| Crystal | Space group | System | Functional | Result |
|---|---|---|---|---|
| GeSi2 | Imma | biaxial ε∥ = -2%, (001) plane | DFT-r2SCAN | theoretical band gap 0.43 eV |
| Hf2CSn MAX phase | P63/mmc | - | PET-OMat-S (machine-learned potential) | volume 17.5 Å³ per atom |